According to DFT (r2SCAN), a free-standing 0.62 nm thick (110) film of CoSi (P213) (12 atomic layers, both faces Si-terminated and cut 0.58 Å above the next Co/Si layer, with 3.7 Cl atoms/nm² adsorbed in an ordered layer on the top face) (remark: magnetic here, unlike the bulk, perhaps spuriously) has a Cl height above the topmost atom of the film of 1.67 angstrom, a shortest Cl–Si adsorbate–substrate distance of 2.10 angstrom and a shortest Cl–Co adsorbate–substrate distance of 2.45 angstrom.
At the DFT (r2SCAN) level, a free-standing (100) slab, 1.22 nm thick, of cubic AlPt (P213, cubic) (10-atomic-layer slab, both surfaces Al/Pt-terminated and cut 0.92 Å above the next Al/Pt layer, ordered Cl adlayer on the top surface at 4.2 atoms/nm²) shows a Cl height above the topmost atom of the film of 1.93 angstrom and a shortest Cl–Al adsorbate–substrate distance of 2.20 angstrom.